{"compound": "Ge2Si11C", "space_group": "Imm2", "system": "at 3 GPa", "method": "GFN1-xTB (tight binding)", "volume per atom [Å3/atom]": 19.8}
{"compound": "N2 Nb1 Ti3", "space_group": "Imma", "method": "r2SCAN", "calculated electronic band gap [eV]": 0.00}
{"compound": "Al4GaSb5", "space_group": "I-4", "method": "r2SCAN", "harmonic mean of the directional hole effective masses [m_0]": 0.175, "G_VRH [GPa]": 32.78, "Young's modulus (Voigt–Reuss–Hill average) [GPa]": 82.15, "elastic constant C11 [GPa]": 92.96, "elastic constant C12 [GPa]": 33.62}
{"compound": "Hf1 Pd1", "space_group": "P4/nmm", "method": "MS-PBEl", "density of states within about 0.2 eV of the Fermi energy [states/eV per atom]": 0.864, "avg. Fermi velocity v_F [10⁵ m/s]": 2.731}
{"compound": "Fr3RbAu4", "space_group": "Pmmm", "method": "HSE06", "formation energy [eV atom⁻¹]": -0.20}
{"compound": "Ga4 Mn1", "space_group": "Im-3m", "system": "under +4.5% shear between [110] and [001]", "method": "PBEsol", "remark": "not the ground state", "net magnetization [μB per atom]": 0.11}
{"compound": "C9H11NO3", "space_group": "P1", "method": "rVV10", "remark": "doubtful", "harmonic mean of the directional hole effective masses [m_0]": 6.384}
{"compound": "Mg3 Pb3 Pd2 Ru1", "space_group": "P-62m", "method": "PET-OMAD-S (machine-learned potential)", "lowest zone-center optical phonon frequency (negative if imaginary) [1/cm]": 67.40}
{"compound": "Cs3H2F", "space_group": "I4/mmm", "method": "r2SCAN+D3(BJ)", "structural energy difference relative to the Cmcm form [meV per atom]": 1.48}
{"compound": "Sc4Ge2N", "space_group": "I4/mmm", "method": "r2SCAN", "unit cell dimension a [angstrom]": 4.249, "lattice constant c [angstrom]": 14.24, "mass per unit volume [g/cc]": 4.380, "mean nearest-neighbor separation [angstrom]": 2.372}
{"compound": "Cd1 Co1 Cs1 H6", "space_group": "P312", "system": "P = 9 GPa", "method": "HSE06", "relative change in volume ΔV/V_0 [%]": -17.46}
{"compound": "Ir3 Mn2 Mo1", "space_group": "C2/m", "method": "MACE-MPA-0 (machine-learned potential)", "remark": "not the ground state; without LO-TO splitting", "ω_max(Γ) [1/cm]": 207}
{"compound": "As1 Ga1 In1 N1", "space_group": "Pm", "method": "PBEsol", "calculated electronic band gap [eV]": 0.00}
{"compound": "Ag1 F6 Rb1 Si1", "space_group": "P312", "method": "LDA", "G_VRH [GPa]": 6.38, "Young's modulus (Voigt–Reuss–Hill average) [GPa]": 18.05, "elastic constant C11 [GPa]": 72.48, "elastic constant C12 [GPa]": 67.21, "elastic constant C13 [GPa]": 25.52}
{"compound": "Cu1 Ge2 Mn5", "space_group": "Amm2", "system": "-2% [010] uniaxial strain", "method": "MACE-MPA-0 (machine-learned potential)", "volume per atom [Å3/atom]": 12.3}
{"compound": "Al1 Mg1 Ru1", "space_group": "Amm2", "system": "at the lattice parameters of MgRuGa", "method": "HSE06", "density of states within about 0.2 eV of the Fermi energy [states/eV per atom]": 0.273}
{"compound": "Nb4Zn3", "space_group": "P6/mmm", "method": "PET-OMAD-S (machine-learned potential)", "formation energy [eV atom⁻¹]": -0.12}
{"compound": "Ag1 Al1 F6", "space_group": "R-3", "system": "at the lattice parameters of RhAgF6", "method": "r2SCAN", "mean nearest-neighbor separation [angstrom]": 1.863, "Al-site bond length averaged over the 6 nearest neighbours [angstrom]": 1.827}
{"compound": "Bi2 O6 Pb1", "space_group": "P-31m", "method": "HSE12", "calculated electronic band gap [eV]": 1.49, "experimental value": "optical gap = 1.92 eV (PbSb2O6 type, diffuse reflectance)"}
{"compound": "Ag3 F7 V1", "space_group": "Cm", "method": "r2SCAN", "net magnetization [μB per atom]": 0.09}
{"compound": "Cu1 Ta1", "space_group": "P4/mmm", "method": "PBEsol", "volume per atom [Å3/atom]": 14.6}
{"compound": "Ba1 Cu2 Rh3", "space_group": "P6/mmm", "method": "MACE-MPA-0 (machine-learned potential)", "lowest zone-center optical phonon frequency (negative if imaginary) [1/cm]": 75.91}
{"compound": "O6 Rh2 Sr1", "space_group": "P-31m", "method": "WC", "volume per atom [Å3/atom]": 13.6}
{"compound": "Cu1 Nb1 Pd6", "space_group": "Amm2", "system": "biaxial ε_∥ = +3%, (010) plane", "method": "r2SCAN", "unit cell dimension a [angstrom]": 7.973, "lattice parameter b [angstrom]": 5.401, "lattice constant c [angstrom]": 17.06, "mass per unit volume [g/cc]": 10.78, "mean nearest-neighbor separation [angstrom]": 2.700, "min. Pd–1NN distance [angstrom]": 2.695}